When monoclinic CrO(SO4) (space group C2/c, no. 15) is calculated with r2SCAN+U, the volumetric mass density is 3.39 g/cc and the DOS(E_F) is 0.06 per eV per atom.
When hexagonal Lu5Pb3 (space group P63/mcm, no. 193) is calculated with r2SCAN, the volumetric mass density is 11.49 g/cc, the formation energy with respect to competing phases is -73 meV atom⁻¹, the E_coh per atom is 4.35 eV per atom and the DOS(E_F) is 0.49 per eV per atom.